Computed values

When the reaction Mo(N(CH3)2)4* → Mo(CH3NCH2)(N(CH3)2)3* + H* on Mo(321) precovered with 6.6 CO per nm² (1.67 nm² cell) is calculated with r2SCAN+rVV10//rev-vdW-DF2 (remark: the same calculation in rev-vdW-DF2 missed its lab check on clean surfaces' barriers; the layer rearranges into a higher form than its reference, and a lower one may exist), the activation barrier relative to the adsorbed reactant is 0.58 eV.
We ran optB88-vdW//rev-vdW-DF2 on PH3(ads) → PH2(ads) + H(ads) on the Rh(100) surface (remark: the same calculation in rev-vdW-DF2 missed its lab check; the saddle is mainly another motion than the bond's breaking) and found that its activation barrier relative to the adsorbed reactant is 0.04 eV and its apparent activation barrier, referenced to the gas-phase reactant is -1.70 eV.
We ran rev-vdW-DF2 on the elementary step CH3OH* → CH3O* + H* on the Ir(111) surface precovered by 2.5 Me-amd nm⁻² (1.61 nm² cell, Me-amd: N,N'-dimethylacetamidinate) (remark: this method missed its lab check on clean surfaces' barriers) and found that its activation barrier relative to the adsorbed reactant is 0.67 eV and its reverse barrier referenced to the products adsorbed separately is 0.55 eV.
When the SiI2CH3* → CH3* + SiI2* step on the ScSi(010) slab with Sc and Si in its terminating layer (bulk axis order c < a < b) is calculated with rev-vdW-DF2 (remark: this method missed its lab check; only an estimate, as no saddle converged; a reactant or product has no intact minimum; further bonds break past the saddle), the activation barrier relative to the adsorbed reactant is 0.43 eV.
When CH2CH(ads) → C2H2(ads) + H(ads) on CoSi2(110) with mixed Co/Si termination is calculated with optB88-vdW//rev-vdW-DF2 (remark: the same calculation in rev-vdW-DF2 missed its lab check), the activation barrier relative to the adsorbed reactant is 0.81 eV.
When the reaction CH2C(C)CH* → CH2CC* + CH* on Al-terminated D023-ZrAl3(110) is calculated with RPBE//rev-vdW-DF2, the activation barrier relative to the adsorbed reactant is 1.55 eV.
We ran r2SCAN+rVV10//rev-vdW-DF2 on CHCCH(ads) → CHCC(ads) + H(ads) on RuAl(110) with mixed Al/Ru termination (remark: the same calculation in rev-vdW-DF2 missed its lab check; the slab's lower magnetic state isn't used) and found that its activation barrier relative to the adsorbed reactant is 0.56 eV.
We ran r2SCAN+rVV10//rev-vdW-DF2 on the decomposition of surface-bound Al(CH3)Cl2 to surface-bound AlCl2 and CH3 on aluminum-terminated NiAl(100) (remark: the same calculation in rev-vdW-DF2 missed its lab check) and found that its activation barrier relative to the adsorbed reactant is 0.64 eV and its apparent activation barrier, referenced to the gas-phase reactant is -2.11 eV.